Ca3Pd2PtP3 in P-62m, #189, wavelength: 865, thickness: 10 | r²SCAN, for the best-conducting or the mean polarisation | lowest plasmon energy ħω_p (highest-conductivity or averaged polarization): 3.69 eV
Ti2PNCl2 in P-3m1, #164 | r²SCAN, for the best-conducting or the mean polarisation | lowest plasmon energy ħω_p (highest-conductivity or averaged polarization): 9.97 eV
YCuAl2 in Cmcm, #63 | r²SCAN, for the best-conducting or the mean polarisation (remark: above a zero of ε1 at 0.57 eV that is too damped to count) | lowest plasmon energy ħω_p (highest-conductivity or averaged polarization): 14.57 eV
PdGe in Pm-3m, #221 | r²SCAN, for the best-conducting or the mean polarisation | lowest plasmon energy ħω_p (highest-conductivity or averaged polarization): 2.87 eV
CaGaAl in Pnma, wavelength: 260, thickness: 10 | r²SCAN, for the best-conducting or the mean polarisation (remark: above a zero of ε1 at 0.74 eV that is too damped to count) | lowest plasmon energy ħω_p (highest-conductivity or averaged polarization): 13.20 eV
ZrHSe in P-6m2 | r²SCAN+rVV10, for the best-conducting or the mean polarisation (remark: above a zero of ε1 at 2.30 eV that is too damped to count) | lowest plasmon energy ħω_p (highest-conductivity or averaged polarization): 3.22 eV
Pt3CuBi8 in R-3, #148 | r²SCAN+rVV10, for the best-conducting or the mean polarisation | lowest plasmon energy ħω_p (highest-conductivity or averaged polarization): 14.63 eV
LiMg2Pt in Fm-3m, #225 | r²SCAN, for the best-conducting or the mean polarisation (remark: above a zero of ε1 at 3.66 eV that is too damped to count) | lowest plasmon energy ħω_p (highest-conductivity or averaged polarization): 6.88 eV
LiIrSb in F-43m, #216, wavelength: 633, thickness: 10 | PBEsol, for the best-conducting or the mean polarisation | lowest plasmon energy ħω_p (highest-conductivity or averaged polarization): 3.92 eV
Pd2GaAl2 in P-3m1, #164, wavelength: 633, thickness: 10 | PBEsol, for the best-conducting or the mean polarisation (remark: above a zero of ε1 at 2.77 eV that is too damped to count) | lowest plasmon energy ħω_p (highest-conductivity or averaged polarization): 15.92 eV
NaAcSb2Te in P4/nmm, #129 | r²SCAN+rVV10, for the best-conducting or the mean polarisation | lowest plasmon energy ħω_p (highest-conductivity or averaged polarization): 14.35 eV
CaCuSbAs in P4/nmm, #129 | r²SCAN+rVV10, for the best-conducting or the mean polarisation (remark: above a zero of ε1 at 2.66 eV that is too damped to count) | lowest plasmon energy ħω_p (highest-conductivity or averaged polarization): 15.44 eV
half-Heusler MgCuSb in F-43m, #216 | r²SCAN, for the best-conducting or the mean polarisation | lowest plasmon energy ħω_p (highest-conductivity or averaged polarization): 14.94 eV
Y2InGe2 in P4/mbm, #127 | r²SCAN, for the best-conducting or the mean polarisation | lowest plasmon energy ħω_p (highest-conductivity or averaged polarization): 14.35 eV
B2 TiRu in Pm-3m, #221 | r²SCAN, for the best-conducting or the mean polarisation (remark: above a zero of ε1 at 0.80 eV that is too damped to count) | lowest plasmon energy ħω_p (highest-conductivity or averaged polarization): 10.93 eV
Mg2TiRu2 in I4/mmm, #139, wavelength: 633, thickness: 10 | PBEsol, for the best-conducting or the mean polarisation (remark: above a zero of ε1 at 1.39 eV that is too damped to count) | lowest plasmon energy ħω_p (highest-conductivity or averaged polarization): 11.25 eV